First-principles data

r²SCAN+rVV10 gives the reaction Si-O + HF → Si-F + H-O of one molecule with one Si-O bond in SiO₂ glass (at one 1.63 Å bond picked as typical, with the attacked Si bonded to 4 O, and the leaving O to 2 Si at an angle of 128° to the bond, at the transition state) (remark: a learned potential made the glass) an imaginary frequency (rest of the glass fixed) of 355 cm-1, a distance between the attacked Si and the leaving O of 1.79 angstrom, an interatomic distance from the attacked Si center to the F of the reacting molecule of 1.97 angstrom, a d(F_molecule–H_transferred) of 1.29 angstrom and an interatomic distance between the departing O and the migrating H of 1.10 angstrom. r²SCAN+rVV10 gives the reaction Si-O + H2O → Si-OH + H-O of one molecule with one Si-O bond in Si₄O₅N₂ glass (at one 1.65 Å bond picked for a low transition state, with the attacked Si bonded to 2 O and 2 N, and the leaving O to 2 Si at an angle of 91° to the bond, at the transition state) (remark: a learned potential made the glass; the highest of 2 saddles) an imaginary frequency (rest of the glass fixed) of 789 cm-1, a distance between the attacked Si and the leaving O of 1.85 angstrom, an interatomic distance from the attacked Si center to the O of the reacting molecule of 1.77 angstrom, a d(O_molecule–H_transferred) of 1.12 angstrom and an interatomic distance between the departing O and the migrating H of 1.33 angstrom. r²SCAN+rVV10 predicts that the reaction Si-C + NH3 → Si-NH2 + H-C of one molecule with one Si-C bond in SiBCN (amorphous, 8 at% H, model formula Si₂₈B₂₄N₅₄C₈H₁₀) (at one 1.88 Å bond picked as typical, with the attacked Si bonded to 3 N and 1 C, and the leaving C to 1 B and 3 Si at angles of 77°, 99° and 115° to the bond, at the transition state) (remark: the glass is a bond-switching model; other bonds change too; the highest of 2 saddles; the H passes by way of another atom; a higher saddle may lie on the way; the search may have missed a lower form) has an imaginary frequency (rest of the glass fixed) of 948 cm-1, a distance between the attacked Si and the leaving C of 2.16 angstrom, an interatomic distance from the attacked Si center to the N of the reacting molecule of 1.88 angstrom, a d(N_molecule–H_transferred) of 1.53 angstrom and an interatomic distance between the departing C and the migrating H of 2.93 angstrom. r²SCAN+rVV10 gives the reaction Si-C + H2 → Si-H + H-C of one molecule with one Si-C bond in hydrogenated amorphous silicon carbonitride (SiCN:H) with 39% H (modelled as Si36N22C28H54) (at one 1.95 Å bond picked for a low transition state, with the attacked Si bonded to 2 N and 2 C, and the leaving C to 1 H and 3 Si at angles of 85°, 108° and 122° to the bond, at the transition state) (remark: the glass is a bond-switching model) an imaginary frequency (rest of the glass fixed) of 490 cm-1, a distance between the attacked Si and the leaving C of 3.31 angstrom, a Si–H distance (attacked atom to the molecule's attacking atom) of 2.16 angstrom, an attacking hydrogen–transferred hydrogen separation of 0.79 angstrom and an interatomic distance between the departing C and the migrating H of 1.96 angstrom. r²SCAN+rVV10 predicts that the reaction Ti-O + H2 → Ti-H + H-O of one molecule with one Ti-O bond in TiO₂ glass (at one 2.22 Å bond picked as typical, with the attacked Ti bonded to 6 O, and the leaving O to 4 Ti at angles of 101°, 109° and 141° to the bond, at the transition state) (remark: a learned potential made the glass; other bonds change too; reducing the cations instead may be far more favourable) has an imaginary frequency (rest of the glass fixed) of 190 cm-1, a distance between the attacked Ti and the leaving O of 2.99 angstrom, a Ti–H distance (attacked atom to the molecule's attacking atom) of 1.92 angstrom, an attacking hydrogen–transferred hydrogen separation of 0.95 angstrom and an interatomic distance between the departing O and the migrating H of 1.23 angstrom. r²SCAN+rVV10 predicts that the reaction Si-N + H2O → Si-OH + H-N of one molecule with one Si-N bond in SiOCN (amorphous, 11 at% H, model formula Si₄₀O₄₀N₁₈C₁₀H₁₄) (at one 1.76 Å bond picked as typical, with the attacked Si bonded to 2 O and 2 N, and the leaving N to 3 Si at angles of 119° and 124° to the bond, at the transition state) (remark: the glass is a bond-switching model) has an imaginary frequency (rest of the glass fixed) of 1274 cm-1, a distance between the attacked Si and the leaving N of 2.03 angstrom, an interatomic distance from the attacked Si center to the O of the reacting molecule of 1.80 angstrom, a d(O_molecule–H_transferred) of 1.22 angstrom and an interatomic distance between the departing N and the migrating H of 1.31 angstrom. r²SCAN+rVV10 gives the reaction Si-C + H2O → Si-OH + H-C of one molecule with one Si-C bond in hydrogenated amorphous silicon-carbon alloy (a-SiC:H) with 42 at.% H (model composition Si₄₀C₄₄H₆₀) (at one 1.86 Å bond picked as typical, with the attacked Si bonded to 1 H and 3 C, and the leaving C to 4 Si at angles of 95°, 104° and 109° to the bond, at the transition state) (remark: the glass is a bond-switching model) an imaginary frequency (rest of the glass fixed) of 932 cm-1, a distance between the attacked Si and the leaving C of 2.39 angstrom, an interatomic distance from the attacked Si center to the O of the reacting molecule of 1.82 angstrom, a d(O_molecule–H_transferred) of 1.12 angstrom and an interatomic distance between the departing C and the migrating H of 1.58 angstrom. r²SCAN+rVV10 gives the reaction Si-CH3 + H2 → Si-H + CH4 of one molecule with one Si-CH3 bond in methyl-terminated OSG (SiCOH) with Me/Si ≈ 0.67 (Si₂₇C₁₈O₄₅H₅₄ cell) (at one 1.84 Å bond picked as typical, with the attacked Si bonded to 3 O and 1 C, and the leaving C to 3 H and 1 Si at angles of 110°, 110° and 111° to the bond, at the transition state) (remark: the glass is a bond-switching model; other bonds change too) an imaginary frequency (rest of the glass fixed) of 1275 cm-1, a distance between the attacked Si and the leaving C of 2.17 angstrom, a Si–H distance (attacked atom to the molecule's attacking atom) of 1.68 angstrom, an attacking hydrogen–transferred hydrogen separation of 1.13 angstrom and an interatomic distance between the departing C and the migrating H of 1.35 angstrom. r²SCAN+rVV10 predicts that the reaction Si-H + HBr → Si-Br + H2 of one molecule with one Si-H bond in amorphous hydrogenated silicon nitride (SiN:H) with 20 atomic percent hydrogen (simulation cell Si₄₄N₆₂H₂₆) (at one 1.48 Å bond picked for a low product, with the attacked Si bonded to 1 H and 3 N, and the leaving H to 1 Si, at the transition state) (remark: the glass is a bond-switching model) has an imaginary frequency (rest of the glass fixed) of 525 cm-1, a distance between the attacked Si and the leaving H of 1.78 angstrom, an interatomic distance from the attacked Si center to the Br of the reacting molecule of 3.00 angstrom, a d(Br_molecule–H_transferred) of 1.91 angstrom and a H···H separation (leaving atom to transferred atom) of 0.86 angstrom. r²SCAN+rVV10 predicts that the reaction Si-O + NH3 → Si-NH2 + H-O of one molecule with one Si-O bond in amorphous SiOₓ with x = 1.75 (modelled as Si40O70) (at one 1.63 Å bond picked for a low transition state, with the attacked Si bonded to 4 O, and the leaving O to 2 Si at an angle of 137° to the bond, at the transition state) (remark: the glass is a bond-switching model) has an imaginary frequency (rest of the glass fixed) of 724 cm-1, a distance between the attacked Si and the leaving O of 2.29 angstrom, an interatomic distance from the attacked Si center to the N of the reacting molecule of 1.80 angstrom, a d(N_molecule–H_transferred) of 1.23 angstrom and an interatomic distance between the departing O and the migrating H of 1.25 angstrom. r²SCAN+rVV10 predicts that the reaction Si-O + HCl → Si-Cl + H-O of one molecule with one Si-O bond in amorphous SiOC (9 at.% C, no H, modeled as Si₄₂C₁₀O₆₄) (at one 1.68 Å bond picked for a low product, with the attacked Si bonded to 3 O and 1 C, and the leaving O to 2 Si at an angle of 125° to the bond, at the transition state) (remark: the glass is a bond-switching model) has an imaginary frequency (rest of the glass fixed) of 221 cm-1, a distance between the attacked Si and the leaving O of 1.87 angstrom, an interatomic distance from the attacked Si center to the Cl of the reacting molecule of 2.73 angstrom, a d(Cl_molecule–H_transferred) of 1.60 angstrom and an interatomic distance between the departing O and the migrating H of 1.15 angstrom. r²SCAN+rVV10 predicts that the reaction Hf-O + NH3 → Hf-NH2 + H-O of one molecule with one Hf-O bond in HfO₂ glass (at one 2.25 Å bond picked as typical, with the attacked Hf bonded to 6 O, and the leaving O to 3 Hf at angles of 106° and 140° to the bond, at the transition state) (remark: a learned potential made the glass; other bonds change too; the attacked bond doesn't fully break) has an imaginary frequency (rest of the glass fixed) of 1123 cm-1, a distance between the attacked Hf and the leaving O of 2.28 angstrom, an interatomic distance from the attacked Hf center to the N of the reacting molecule of 2.44 angstrom, a d(N_molecule–H_transferred) of 1.35 angstrom and an interatomic distance between the departing O and the migrating H of 1.22 angstrom. r²SCAN+rVV10 predicts that the reaction Si-O + H2 → Si-H + H-O of one molecule with one Si-O bond in carbon-bridged OSG (SiCOH) with bridging CH₂:O = 1:3 (model Si₃₂C₁₆O₄₈H₃₂) (at one 1.63 Å bond picked for a low transition state, with the attacked Si bonded to 3 O and 1 C, and the leaving O to 2 Si at an angle of 138° to the bond, at the transition state) (remark: the glass is a bond-switching model) has an imaginary frequency (rest of the glass fixed) of 924 cm-1, a distance between the attacked Si and the leaving O of 1.84 angstrom, a Si–H distance (attacked atom to the molecule's attacking atom) of 1.69 angstrom, an attacking hydrogen–transferred hydrogen separation of 1.18 angstrom and an interatomic distance between the departing O and the migrating H of 1.10 angstrom. r²SCAN+rVV10 predicts that the reaction Si-H + HF → Si-F + H2 of one molecule with one Si-H bond in hydrogenated amorphous silicon carbonitride (SiCN:H) with 21% H (modelled as Si46N32C26H28) (at one 1.49 Å bond picked as typical, with the attacked Si bonded to H at 1.49, N at 1.81, C at 1.94 and C at 2.13 Å, and the leaving H to 1 Si, at the transition state) (remark: the glass is a bond-switching model) has an imaginary frequency (rest of the glass fixed) of 741 cm-1, a distance between the attacked Si and the leaving H of 1.79 angstrom, an interatomic distance from the attacked Si center to the F of the reacting molecule of 2.24 angstrom, a d(F_molecule–H_transferred) of 1.21 angstrom and a H···H separation (leaving atom to transferred atom) of 0.94 angstrom. r²SCAN+rVV10 predicts that the reaction Ta-O + H2O → Ta-OH + H-O of one molecule with one Ta-O bond in amorphous Ta2O5 (at one 1.92 Å bond picked for a low product, with the attacked Ta bonded to 6 O, and the leaving O to 2 Ta at an angle of 143° to the bond, at the transition state) (remark: a learned potential made the glass; the attacked bond doesn't fully break) has an imaginary frequency (rest of the glass fixed) of 855 cm-1, a distance between the attacked Ta and the leaving O of 2.10 angstrom, an interatomic distance from the attacked Ta center to the O of the reacting molecule of 2.10 angstrom, a d(O_molecule–H_transferred) of 1.26 angstrom and an interatomic distance between the departing O and the migrating H of 1.18 angstrom. r²SCAN+rVV10 gives the reaction Si-O + HBr → Si-Br + H-O of one molecule with one Si-O bond in phosphosilicate glass with one P to eight Si (modelled as Si32P4O74) (at one 1.61 Å bond picked as typical, with the attacked Si bonded to 4 O, and the leaving O to 2 Si at an angle of 162° to the bond, at the transition state) (remark: the glass is a bond-switching model; the attacked bond doesn't fully break) an imaginary frequency (rest of the glass fixed) of 241 cm-1, a distance between the attacked Si and the leaving O of 1.95 angstrom, an interatomic distance from the attacked Si center to the Br of the reacting molecule of 2.45 angstrom, a d(Br_molecule–H_transferred) of 3.31 angstrom and an interatomic distance between the departing O and the migrating H of 0.98 angstrom. r²SCAN+rVV10 gives the reaction Si-N + H2S → Si-SH + H-N of one molecule with one Si-N bond in Si₃N₄ glass (at one 1.82 Å bond picked for a low transition state, with the attacked Si bonded to 4 N, and the leaving N to 3 Si at angles of 90° and 134° to the bond, at the transition state) (remark: a learned potential made the glass; other bonds change too; the highest of 2 saddles) an imaginary frequency (rest of the glass fixed) of 549 cm-1, a distance between the attacked Si and the leaving N of 3.22 angstrom, an interatomic distance from the attacked Si center to the S of the reacting molecule of 2.43 angstrom, a d(S_molecule–H_transferred) of 1.42 angstrom and an interatomic distance between the departing N and the migrating H of 1.54 angstrom. r²SCAN+rVV10 gives the reaction Si-CH3 + H2 → Si-H + CH4 of one molecule with one Si-CH3 bond in carbon-doped oxide (SiCOH) with one CH3 for every three Si (amorphous Si₃₀C₁₀O₅₅H₃₀ model) (at one 1.83 Å bond picked for a low transition state, with the attacked Si bonded to 3 O and 1 C, and the leaving C to 3 H and 1 Si at angles of 107°, 112° and 113° to the bond, at the transition state) (remark: the glass is a bond-switching model; other bonds change too) an imaginary frequency (rest of the glass fixed) of 1311 cm-1, a distance between the attacked Si and the leaving C of 2.16 angstrom, a Si–H distance (attacked atom to the molecule's attacking atom) of 1.66 angstrom, an attacking hydrogen–transferred hydrogen separation of 1.12 angstrom and an interatomic distance between the departing C and the migrating H of 1.37 angstrom. r²SCAN+rVV10 gives the reaction Si-O + HCl → Si-Cl + H-O of one molecule with one Si-O bond in SiO₂ (amorphous, Si:OH = 6:1, model formula Si₃₆O₇₅H₆) (at one 1.59 Å bond picked as typical, with the attacked Si bonded to 4 O, and the leaving O to 2 Si at an angle of 172° to the bond, at the transition state) (remark: the glass is a bond-switching model; the attacked bond doesn't fully break) an imaginary frequency (rest of the glass fixed) of 157 cm-1, a distance between the attacked Si and the leaving O of 1.81 angstrom, an interatomic distance from the attacked Si center to the Cl of the reacting molecule of 2.47 angstrom, a d(Cl_molecule–H_transferred) of 2.30 angstrom and an interatomic distance between the departing O and the migrating H of 0.99 angstrom. r²SCAN+rVV10 gives the reaction Al-N + H2 → Al-H + H-N of one molecule with one Al-N bond in AlN glass (at one 1.9 Å bond picked as typical, with the attacked Al bonded to 4 N, and the leaving N to 4 Al at angles of 112°, 116° and 121° to the bond, at the transition state) (remark: a learned potential made the glass; the attacked bond doesn't fully break) an imaginary frequency (rest of the glass fixed) of 570 cm-1, a distance between the attacked Al and the leaving N of 2.11 angstrom, an Al–H distance (attacked atom to the molecule's attacking atom) of 1.98 angstrom, an attacking hydrogen–transferred hydrogen separation of 1.08 angstrom and an interatomic distance between the departing N and the migrating H of 1.22 angstrom. r²SCAN+rVV10 predicts that the reaction Hf-N + NH3 → Hf-NH2 + H-N of one molecule with one Hf-N bond in Hf₂Si₂O₅N₂ glass (at one 2.33 Å bond picked as typical, with the attacked Hf bonded to 6 O and 1 N, and the leaving N to 1 Si and 3 Hf at angles of 90°, 101° and 114° to the bond, at the transition state) (remark: a learned potential made the glass; other bonds change too) has an imaginary frequency (rest of the glass fixed) of 722 cm-1, a distance between the attacked Hf and the leaving N of 3.57 angstrom, an interatomic distance from the attacked Hf center to the N of the reacting molecule of 2.08 angstrom, a d(N_molecule–H_transferred) of 1.25 angstrom and an interatomic distance between the departing N and the migrating H of 1.30 angstrom. r²SCAN+rVV10 gives the reaction Hf-O + H2O → Hf-OH + H-O of one molecule with one Hf-O bond in HfSiO₄ glass (at one 2.24 Å bond picked as typical, with the attacked Hf bonded to 6 O, and the leaving O to 1 Si and 2 Hf at angles of 104° and 127° to the bond, at the transition state) (remark: a learned potential made the glass; other bonds change too; the attacked bond doesn't fully break) an imaginary frequency (rest of the glass fixed) of 686 cm-1, a distance between the attacked Hf and the leaving O of 2.49 angstrom, an interatomic distance from the attacked Hf center to the O of the reacting molecule of 2.28 angstrom, a d(O_molecule–H_transferred) of 1.34 angstrom and an interatomic distance between the departing O and the migrating H of 1.10 angstrom. r²SCAN+rVV10 predicts that the reaction B-N + H2 → B-H + H-N of one molecule with one B-N bond in amorphous sp²-bonded BN (at one 1.44 Å bond picked as typical, with the attacked B bonded to 3 N, and the leaving N to 3 B at angles of 110° and 119° to the bond, at the transition state) (remark: the glass is a bond-switching model; other bonds change too) has an imaginary frequency (rest of the glass fixed) of 1230 cm-1, a distance between the attacked B and the leaving N of 1.65 angstrom, a B–H distance (attacked atom to the molecule's attacking atom) of 1.29 angstrom, an attacking hydrogen–transferred hydrogen separation of 1.00 angstrom and an interatomic distance between the departing N and the migrating H of 1.43 angstrom. r²SCAN+rVV10 gives the reaction Si-O + HF → Si-F + H-O of one molecule with one Si-O bond in borophosphosilicate glass (BPSG) with 3 B and 2 P atoms per 14 Si atoms (Si₂₈B₆P₄O₇₅ cell) (at one 1.6 Å bond picked for a low transition state, with the attacked Si bonded to 4 O, and the leaving O to 2 Si at an angle of 138° to the bond, at the transition state) (remark: the glass is a bond-switching model; the highest of 2 saddles) an imaginary frequency (rest of the glass fixed) of 859 cm-1, a distance between the attacked Si and the leaving O of 1.70 angstrom, an interatomic distance from the attacked Si center to the F of the reacting molecule of 1.93 angstrom, a d(F_molecule–H_transferred) of 1.21 angstrom and an interatomic distance between the departing O and the migrating H of 1.22 angstrom.